DFT results

With r2SCAN+rVV10, we obtain for the rhombohedral BaSnF6 (01-12)/post-perovskite CaPtO3 (010) interface a shortest distance across of 2.16 Å and an interface dipole of 4.27 eV.